First-principles data

RPBE on rescaled rev-vdW-DF2 geometries predicts that inward hopping of N at the Sc termination of ScSi(010) (axes c < a < b, 1.7 N atoms/nm², from its most stable site up to 2.15 Å deep to that 2.15 to 4.3 Å deep) (remark: not checked against measurements; not the effective barrier, as the route passes a lower minimum that would trap the atom) has an energy of the saddle point relative to the starting site, without zero-point energy of 0.45 eV.

r2SCAN+rVV10 on rescaled rev-vdW-DF2 geometries predicts that outward transport of nitrogen atoms at the RuAl (100) facet terminated by aluminum (N coverage 5.6 atoms/nm² (4 per cell), most weakly bound atom moving from its most stable subsurface site (depth ≤ 2.15 Å) to its most stable surface site, the rest staying adsorbed) (remark: not checked against measurements; metastable, as a structure with another adatom moved lies lower; the saddle leads to a state with another adatom moved; not the effective barrier, as the route passes a lower minimum that would trap the atom) has an energy of the saddle point relative to the starting site, without zero-point energy of 0.42 eV.

r2SCAN+rVV10 on rescaled rev-vdW-DF2 geometries gives inward diffusion of B at the Si-terminated tetragonal WSi2(112) surface (1.2 B atoms/nm², from its most stable site on the surface to that up to 2.15 Å deep) (remark: not checked against measurements; metastable, as a structure with a displaced host atom lies lower; not the effective barrier, as the route passes a lower minimum that would trap the atom) an energy of the saddle point relative to the starting site, without zero-point energy of 0.23 eV.

RPBE on rescaled rev-vdW-DF2 geometries gives near-surface diffusion of N away from the bulk in Ni/Si-terminated NiSi(010) (cell convention b < a < c, the least tightly bound atom in a 10.4 N/nm² overlayer (6 per cell), the others kept adsorbed, most stable site with 2.15 Å ≤ d ≤ 4.3 Å → most stable site with d ≤ 2.15 Å, d the depth) (remark: not checked against measurements; a whole plane shifted sideways, so it may depend on the slab's size; not the effective barrier, as the route passes a lower minimum that would trap the atom) an energy of the saddle point relative to the starting site, without zero-point energy of 0.86 eV.